{"formula": "a free-standing (100) film of 6 cation layers cut from β (C2/m) Ga2O3", "case": "indexed on a 12.2 × 3.0 × 5.8 Å cell, 2×1 cell, bare, doped with 2 Zn for Ga and 1 O vacancy per 35 Å² cell, dopants in the second cation layer", "xc": "one-shot HSE06 on r2SCAN+rVV10 orbitals and geometries", "remark": "not checked against measurements", "solution energy (taking up wurtzite ZnO and giving off β-Ga2O3) [eV per Zn]": 0.778}